First-principles data

Calculations on an O atom (bonded to 3 Ga; 3.38 Å from the defect) at an O vacancy holding one H (charge -1; as H on metal; the missing O was bonded to 1 In and 2 Ga; nearest metals In at 1.8 Å, Ga at 1.8 Å, Ga at 2.4 Å, Ga at 3.2 Å and Ga at 3.3 Å) in amorphous In-Ga-Zn oxide (In:Ga:Zn = 1:4:1) with r2SCAN (remark: such values missed their lab check; a learned potential made the glass; metals trap two of the electrons, and in HSE06 such forms are almost never as stable as charge +1; the sign means little, as η is near 1) yield a ¹⁷O quadrupolar coupling constant C_Q of 4.14 MHz and a quadrupole asymmetry parameter η of 0.94.